Simulation summary

compound	symmetry	case	theory	remark	result
clean β-Mo<sub>2</sub>N(001) slab	-	ordered monolayer of the thiol C18H38S (R-SH → RS* + ½ H2, R = octadecyl), 5.54 × 10¹⁴ molecules/cm², 1 per cell	optB88-vdW on rev-vdW-DF2 geometries	not checked against measurements; r2SCAN+rVV10's magnetism here may be an artefact; the uncoated surface has a lower, rebuilt form	per-molecule reaction energy ΔE<sub>r</sub> (from the uncoated surface and gaseous reactant, ΔE<sub>r</sub> < 0 favorable) -4.04 eV
reaction Ni(tmeda)Cl2* → Ni(tmeda)Cl* + Cl* on Al/Ni-terminated NiAl(110) precovered with 6.1 Cl per nm²	-	1.64 nm² cell, tmeda: tetramethylethylenediamine	rev-vdW-DF2	this method missed its lab check on clean surfaces' barriers; the barrier may be too high, as the path starts above the reactants' lowest state; the layer rearranges into a higher form than its reference, and a lower one may exist; the search may have missed a lower arrangement of the layer; any barrier to entering the layer is left out; no saddle was found on the path	barrier along the proposed path, relative to the gas-phase reactant -1.29 eV
the gas-phase oxidative addition Rh(C2H4)2(acac) + CH3CH2I → Rh(C2H4)2(C2H5)(acac)I	-	acac: acetylacetonate	transition-state theory with Eckart tunneling on PW6B95-D3(BJ)//ωB97X-D3(BJ)	the same calculation in ωB97M-V missed its lab check on rates; may be far slower at low pressure; backside and radical paths weren't searched	decadic logarithm of the reaction rate constant in cm³ per molecule per second at 100 °C in the high-pressure limit -33.9; decadic logarithm of the reaction rate constant in cm³ per molecule per second at 200 °C in the high-pressure limit -29.9; decadic logarithm of the reaction rate constant in cm³ per molecule per second at 300 °C in the high-pressure limit -27.3; decadic logarithm of the reaction rate constant in cm³ per molecule per second at 400 °C in the high-pressure limit -25.5
the first intermediate in the aqueous cleavage of the Si-N bond of Si(CH2SiH3)(OH)2-NHSiH3 (a cluster model of SiCN) by water (helped by NH3)	-	3 further explicit waters, etchant at 1 mol/L, associative path; at this point: adduct	ωB97M-V/SMD//B3LYP-D4	-	Si(central)–N(leaving) Wiberg index 0.71; net atomic charge of the silicon centre from intrinsic atomic orbitals 1.71 e; partial charge on the leaving nitrogen from intrinsic atomic orbital analysis -1.16 e
BP	F-43m	in shear on (111) along [-1-12], other stresses relaxed	r2SCAN meta-GGA	-	bond distance r_B–P (bond with the largest elongation, shear strain 0%) 1.964 Å; bond distance r_B–P (bond with the largest elongation, shear strain 1.4%) 1.964 Å; bond distance r_B–P (bond with the largest elongation, shear strain 3.5%) 1.965 Å; bond distance r_B–P (bond with the largest elongation, shear strain 7%) 1.970 Å; bond distance r_B–P (bond with the largest elongation, shear strain 10.5%) 1.979 Å; bond distance r_B–P (bond with the largest elongation, shear strain 14%) 1.992 Å
ruthenium	P6<sub>3</sub>/mmc, #194	interstitial oxygen atom paired with a substitutional sulfur atom on the ruthenium site, pair at 2.11 Å in a cell of 96 lattice sites, no bridging host atoms, 3 Ru in the first shell of O	RPBE on rescaled r2SCAN geometries	not checked against measurements; the interaction reaches far, so further shells and periodic images may matter	E<sub>b</sub> (positive if bound) 1.217 eV
3R-molybdenum disulfide	R3m, #160	Ir incorporated on the Mo sublattice	r2SCAN+rVV10 with HSE06 band edges	spin-orbit coupling matters here, and is left out; less sure for a partly filled d or f shell	(+/0) level relative to the valence band maximum 0.56 eV; donor ionization energy (+/0) 0.87 eV; acceptor ionization energy (0/-) 0.83 eV; (0/-) level's depth below the conduction band minimum 0.60 eV
bare Cu(111)	-	C atom (in C4H12N2Ti; bonded to 3 H and N; C-N 1.45 Å) of the adsorbed product of the step Ti(NMe2)3* → Ti(NMe2)2* + NMe2* (earlier: Ti(NMe2)4 dissociates at its bond to NMe2), coverage 1.14 per nm²	r2SCAN ΔSCF on r2SCAN+rVV10 geometries	not checked against measurements; the product may have lower forms	core-level C 1s binding-energy shift (relative to C bonded to 3 H and N in gaseous Ti(NMe2)4, a mean over 8 such atoms, after adding the adsorbate-free surface's work function) 0.01 eV; initial-state part of the C 1s shift (relative to C bonded to 3 H and N in gaseous Ti(NMe2)4, a mean over 8 such atoms, after adding the adsorbate-free surface's work function) 2.13 eV; final-state (screening) part of the C 1s shift (relative to C bonded to 3 H and N in gaseous Ti(NMe2)4, a mean over 8 such atoms, after adding the adsorbate-free surface's work function) -2.12 eV
Si(100)-2×1 saturated with one OH and one H per dimer (OH groups aligned on one side of the row)	-	those unreacted Si-H bonds that were held in place (3 per cell) around the step O-H* + O-HfCl3* → (O)2HfCl2* + HCl (earlier: HfCl4 binds at O-H and loses Cl as HCl), 1.2 nm² supercell	finite-field PBEsol	not checked against measurements; each bond is taken as a local mode	total IR absorption intensity of these bonds' stretches in the step's initial state (E-field along the surface normal) 17 km/mol
Si(110) surface with all other surface sites capped by H	-	reaction CH3* + H* → CH4(g) (recombinative desorption) at two top atoms that face each other across a trough (Ge-CH3 and Ge-H), surface cell area 1.25 nm²	HSE06-D3(BJ)//r2SCAN+rVV10 with a ωB97M-V cluster correction	r2SCAN+rVV10 missed its lab check on barriers; a state with two lone dangling bonds may have a lower, spin-polarized form	activation barrier relative to the start of the reaction pathway 2.78 eV
N on O's site with added H near the interface of amorphous Al2O3 on β-Ga2O3(-201)	-	1.1 Å into the β-Ga2O3 from interface 1	HSE06 hybrid DFT	one site in one model; a metastable level; the passivant doesn't stay bonded at the defect; its depth differs with its charge; this method missed its lab check	ε(+1/0) − E<sub>VBM</sub>(β-Ga<sub>2</sub>O<sub>3</sub>) 1.10 eV
the aqueous cleavage of the Si-Br bond of Si(SiH3)3-Br (a cluster model of silicon after a halogen's etch) by HF2⁻	-	4 further explicit waters, etchant at 1 mol/L, associative path	PBE0-D3(BJ)/SMD//B3LYP-D4	this method missed its lab check; no saddle was found, so a constrained structure stands in for it	relative free energy of TS2 at 25 °C (Si-Br cleavage, separated reactants taken as zero) -5.8 kJ mol⁻¹
HF-modified GaN(0001) (3.8 HF adsorbed per nm², top Ga initially 75% NH<sub>2</sub>-capped and 25% NH<sub>3</sub>-capped)	-	surface unit cell of 1.05 nm²	r2SCAN+rVV10	the polar slab has an unscreened field	vacuum level shift relative to the unmodified surface, referenced to the electrostatic potential deep in the slab 0.24 eV
(101) face of alpha-cristobalite (SiO<sub>2</sub>) bearing 4.9 OCH<sub>3</sub> groups per square nanometer	-	O atom (in CO; bonded to C) of reacted CO (turned into C2H3O (with CH3 from the slab, on O)), adsorbate coverage of 0.61 per nm²	r2SCAN+rVV10	other products may be lower	bond length d(O-C) 1.20 Å; height above the topmost non-hydrogen atom of the adsorbate-free surface 0.9 Å
a-In-Zn-O (cation ratio In:Zn = 1:1)	-	O atom (bonded to 3 In at 2.08 to 2.13 Å), defect-free quenched configuration #6	HSE06 on r2SCAN geometries	such values missed their lab check; a learned potential made the glass	electric quadrupole coupling constant C_Q of the O-17 nucleus 5.55 MHz
reaction MoH2(EtCp)2* → MoH2(cyclo[C(CHCH3)CHCHCHCH])(EtCp)* + H* on Mo(110) precovered with 9.1 NH per nm²	-	1.75 nm² surface supercell	harmonic transition-state theory on r2SCAN+rVV10//rev-vdW-DF2	the same calculation in rev-vdW-DF2 missed its lab check on clean surfaces' barriers; the layer has a lower arrangement that the search missed; the layer rearranges into a higher form than its reference, and a lower one may exist; may be too fast, as any rise to the separated fragments isn't counted	log10 of the reactive sticking coefficient at 300 °C, neglecting site blocking by the layer 0.0
hydroxylated hexagonal La<sub>2</sub>O<sub>3</sub>(0001) at a coverage of 10.0 OH per nm²	-	band of the bend of OH bonded to three La (one mode per cell) at the reacting site after the step O-H* + SiMe3(NMe2) → O-SiMe3* + HNMe2, 1.2 nm² supercell	rev-vdW-DF2	such values missed their lab check in r2SCAN+rVV10; one of several forms of this termination; the product may have lower forms	harmonic frequency 512 1/cm
monoclinic hafnium oxide	-	F incorporated on the O sublattice complexed with Ti incorporated on the Hf sublattice, charge -1, spin 1, on the O site with 3 Hf at a mean 2.08 Å, about C1 symmetry, nucleus: Hf with 7 O at 2.07 to 2.27 Å, 3.31 Å from the atom with the most spin	PBEsol on HSE06 geometries	hardly checked against measurements for such a metal; the isotropic part lacks core polarization	A<sub>iso</sub>(¹⁷⁷Hf) 4.67 MHz; dipolar ¹⁷⁷Hf hyperfine coupling constant T (A∥ = a<sub>iso</sub> + 2T) 0.07 MHz
ZB gallium arsenide	-	Mg incorporated on the Ga sublattice complexed with an interstitial Li atom, charge 0, C2v symmetry, local vibrational mode: the 5th highest of 6, shared by the defect's Mg and Li	r2SCAN meta-GGA	-	harmonic isotope shift for ⁷Li → ⁶Li substitution at the defect Li site 2.9 1/cm; harmonic isotopic frequency shift on replacing ²⁴Mg with ²⁶Mg at the defect's Mg site -7.7 1/cm
IGZO	P2/m, #10	In monovacancy complexed with an interstitial H atom, with an ordered cation distribution, In sublattice site surrounded by 6 O at 2.19 Å on average, net spin moment 1 μB when the charge is +1 and 0 μB when it is 0	DD-r2SCAN	one charge is never the lowest (negative U); such values missed their lab check	structural relaxation energy of the q = +1 state from the atomic positions of the q = 0 state 1.53 eV; S (q = +1, from the q = 0 geometry) 47; effective phonon energy at charge +1, +1/0 configuration coordinate 30 meV; structural relaxation energy of the q = 0 state from the atomic positions of the q = +1 state 1.62 eV; S (q = 0, from the q = +1 geometry) 48; effective phonon energy at charge 0, +1/0 configuration coordinate 31 meV
metathesis reaction BHBr<sub>2</sub> + AlH<sub>3</sub> → BH<sub>2</sub>Br + AlH<sub>2</sub>Br in the gas phase	-	-	ωB97X-D3(BJ)	-	d(B-Br) for the reacting bond of reactant 1 1.89 Å; B-Br Mayer BO (reacting bond, reactant 1) 1.34; Hirshfeld partial charge on the B atom of the first reactant 0.12 e; second reactant's reacting Al–H bond length 1.59 Å; MBO of the reacting Al–H bond in reactant 2 0.95; q(Al) (Hirshfeld, second reactant) 0.49 e
a-In-Zn-O (cation ratio In:Zn = 1:5)	-	O atom (bonded to 4 Zn; 3.71 Å from the defect) at an O vacancy (charge +2; the missing O was bonded to 2 In and 2 Zn; nearest metals Zn at 2.0 Å, In at 2.4 Å, Zn at 2.6 Å, In at 2.9 Å and Zn at 3.3 Å)	r2SCAN meta-GGA	not checked against measurements; a learned potential made the glass; without the cell's charged background, about 0.2 eV higher per unit of positive charge; with the core hole its sign may differ	initial-state oxygen 1s core-electron binding energy minus its mean value in the film without defects 0.42 eV; defect-induced initial-state shift in the O 1s binding energy of the same atom 0.34 eV
bare tetragonal SrTiO3(001), SrO-ended	-	ordered monolayer of the amine C10H6F17N (R-NH2 → RNH2*, R = 1H,1H,2H,2H-perfluorodecyl), 2.2 × 10¹⁴ molecules/cm², 2 per cell	rev-vdW-DF2	not checked against measurements	per-molecule reaction energy ΔE<sub>r</sub> (from the uncoated surface and gaseous reactant, ΔE<sub>r</sub> < 0 favorable) -1.37 eV; reaction energy per unit area relative to the uncoated surface and gas-phase molecules (negative = favorable) -3.0 eV/nm²
bulk SiGe (F-43m) in which 1.56% of the germanium sites are occupied by manganese (impurity density 3.7×10²⁰ cm⁻³)	-	neutral dopants arranged periodically in an ordered alloy, fixed undoped r2SCAN cell, without spin-orbit interaction	LAK on r2SCAN geometries	not checked against measurements; its carriers are neither clearly free nor bound; the valence band edge is ill-defined	calculated centroid of the lowest majority-spin in-gap impurity band above the VBM 0.08 eV; calculated lower band edge of the lowest impurity band in the majority-spin channel inside the gap, above the valence-band top -0.05 eV; calculated upper edge of the lowest majority-spin in-gap impurity band above the VBM 0.58 eV; occupancy of the lowest majority-spin impurity band in the band gap 91 %; share on Mn of the lowest majority-spin impurity band in the gap 31 %; Mn-neighbor share of the lowest majority-spin in-gap impurity band 24 %
B<sub>2</sub>H<sub>6</sub> on hydroxylated β-Ga<sub>2</sub>O<sub>3</sub>(010) (5.8 terminal and 5.8 bridging OH per nm²)	-	coverage 0.73 × 10¹⁴ cm⁻², molecular state	rev-vdW-DF2//r2SCAN+rVV10	not checked against measurements	energy of adsorption, negative when adsorption is favorable -0.38 eV
HF<sub>2</sub>⁻-mediated Sn–O bond scission in the SnO<sub>2</sub> model cluster Sn(OH)<sub>3</sub>-OSn(OH)<sub>3</sub> in water	-	microsolvated by 6 extra waters, 1 mol/L etchant, metal binds the entering ligand first	LC-ωPBE-D3(BJ)/SMD//B3LYP-D4	this method missed its lab check; no saddle was found, so a constrained structure stands in for it; includes the metal's uptake of water; the metal may hold too few waters; forms with a further bridge, which can be much lower, were left out	G<sub>rel</sub> of the 4th TS (Sn–O bond-breaking step, 25 °C, separated reactants as reference) -102.6 kJ mol⁻¹
gaseous norbornadiene	-	name: bicyclo[2.2.1]hepta-2,5-diene	binary-encounter-Bethe (BEB) theory on G0W0 levels//ωB97X-D3(BJ)	not checked against measurements	electron-impact total ionization cross section (TICS) at 70 eV 17.5 Å²; electron-impact total ionization cross section (TICS) at 100 eV 16.9 Å²; electron-impact total ionization cross section (TICS) at 200 eV 13.2 Å²; electron-impact total ionization cross section (TICS) at 500 eV 7.70 Å²; electron-impact total ionization cross section (TICS) at 1000 eV 4.65 Å²
bare β-Si3N4(0001)	-	S atom (in F2S; bonded to 2 F, and to 2 N of the surface) of reacted SF6 (split into F2S (on N) and 4 × F (on Si)), coverage 0.67 per nm²	r2SCAN+rVV10	the surface is metastable, as it has a lower form; other products may be lower	min. S-F bond distance 1.54 Å; longest S–F bond 1.57 Å; closest S–N contact distance to the surface 1.47 Å; longest S–N bond length to the surface 1.49 Å; height above the topmost non-hydrogen atom of the adsorbate-free surface 1.0 Å
Ta(CH<sub>3</sub>)<sub>3</sub>Cl<sub>2</sub>* → Ta(CH<sub>3</sub>)<sub>2</sub>Cl<sub>2</sub>* + CH<sub>3</sub>* on Al<sub>3</sub>Ta(110) with Al termination and a CH<sub>3</sub> precoverage of 7.2 per nm²	-	1.4 nm² surface supercell	optB88-vdW//rev-vdW-DF2	the same calculation in rev-vdW-DF2 missed its lab check on clean surfaces' barriers; the layer has a lower arrangement that the search missed; the barrier may be too high, as the path starts above the reactants' lowest state; the layer rearranges into a higher form than its reference, and a lower one may exist; a lower path may have been missed; only an estimate, as no saddle converged; DFT didn't follow the whole path	activation energy from the adsorbed reactant 1.42 eV; transition-state energy referenced to the vapour-phase reactant 0.93 eV
AB-type thermal ALD of W on the W(110) surface with A = WOF<sub>4</sub> and B = AlH<sub>3</sub>(N(CH<sub>3</sub>)<sub>3</sub>)	-	doses: 10 Pa for 2 s then 100 Pa for 10 s, with 5 s purges	a mean-field microkinetic model on optB88-vdW//rev-vdW-DF2 (worse than guessing on published processes)	this model missed its lab check; saturation is unsure, as dense layers rebuild the surface; no growth of W, with solid Al2O3 favoured; that may be false, as this functional puts deposition too far uphill; the co-reactant alone keeps depositing its own metal; the outcome rests on a by-product's vapour pressure, which is very unsure	net growth per cycle of tungsten at a deposition temperature of 200 °C 0.00 atoms/nm²
scandium trialuminide	Pm-3m, #221	interstitial N atom complexed with an Al monovacancy	RPBE + defect scattering theory	not checked against measurements	residual resistivity increase per at.% of defects, dilute limit 20.2 μΩ cm per at.%
F-substituted In<sub>2</sub>O<sub>3</sub> (Ia-3, 1.04% of O atoms replaced, dopant density 4.8×10²⁰ cm⁻³)	-	neutral dopants arranged periodically, fixed undoped r2SCAN cell, without spin-orbit interaction	LAK on r2SCAN geometries	not checked against measurements	Fermi level relative to the conduction band minimum 0.810 eV